Computed values

formula	space group	system	functional	remark	γ_surf [J m⁻²]
cubic PdSnSe	P213	(2 1 0)-oriented surface	r²SCAN	-	0.7
CaIr2Si2	I4/mmm	(105) surface	r²SCAN	-	1.6
tetragonal ordered Ga0.2Al0.8Sb	I-4	(3 1 2)-oriented surface	r²SCAN+rVV10	-	0.8
tetragonal CsLiZnO2	I-4m2	(0 0 1)-oriented surface	r²SCAN+rVV10	may be polar	1.6
rhombohedral Ac2Ga2Te	R-3m	(01-18)-oriented surface	r²SCAN+D4	-	1.0
tetragonal CaGa2GeN4	I-42m	(1 0 2)-oriented surface	r²SCAN	-	1.5
trigonal potassium nickel(IV) periodate	P312	(11-22)-oriented surface, no spin	r²SCAN+U	-	0.6
anticotunnite sodium sulfide	-	(1 0 0)-oriented surface	r²SCAN+rVV10	-	0.5
orthorhombic barium titanate	Amm2	(0 3 1)-oriented surface	r²SCAN	-	1.2
orthorhombic Mg6Ge2Si	Immm	(1 1 0)-oriented surface	r²SCAN	-	0.7
rhombohedral Zr2TaC	R-3m	(10-17)-oriented surface	r²SCAN	-	1.7
orthorhombic Li2Ca6Zn	Fmmm	(1 0 0)-oriented surface	r²SCAN	-	0.5
tetragonal Sr2ZnIrO6	I4/m	(2 1 3)-oriented surface	r²SCAN	-	1.2
rhombohedral LiScS2	R-3m	(10-17)-oriented surface	r²SCAN	-	0.5
monoclinic Ge2SiP3	C2/m	(2 0 -1)-oriented surface	r²SCAN+D4	-	0.1
tetragonal Na8Cd	I4/mmm	(2 1 0)-oriented surface	r²SCAN+rVV10	-	0.3
orthorhombic HoFeCo	Imma	(1 0 3)-oriented surface	r²SCAN	-	1.7
In2GeTe	I-42d	(102) surface	r²SCAN+rVV10	-	0.6
hexagonal ScHfSn	P63/mmc	(21-30)-oriented surface	r²SCAN	-	1.3
KPbPS4	Pnma	(410) surface	r²SCAN+rVV10	-	0.3
orthorhombic Na2Ga2GeS6	Fdd2	(1 0 1)-oriented surface	r²SCAN	-	0.4
tetragonal Y5Ir4Ge10	P4/mbm	(3 1 0)-oriented surface	r²SCAN	-	1.4
rhombohedral RuRh4	R-3m	(01-12)-oriented surface	r²SCAN	-	2.6
rhombohedral molybdenum triboride	R-3m	(01-12)-oriented surface	r²SCAN	-	2.8
half-Heusler TiNiSn	F-43m	(111) surface, no spin	r²SCAN	-	1.9
cubic Sc3SnN	Pm-3m	(1 1 0)-oriented surface	r²SCAN	-	1.5
monoclinic Sc2Hf3Ge4	P21/c	(0 0 1)-oriented surface	r²SCAN	-	1.7
tetragonal SbTe3	P4/mmm	(1 0 3)-oriented surface	r²SCAN+rVV10	-	0.3
tetragonal La3In4Ge	I4/mcm	(3 1 0)-oriented surface	r²SCAN+rVV10	-	1.1
rhombohedral MoBe3	R-3m	(0001)-oriented surface	r²SCAN	-	2.5
La2ZnO4	Pnma	(110) surface	r²SCAN	-	0.8
Ca2Sn	Pnma	(001) surface	r²SCAN	-	0.7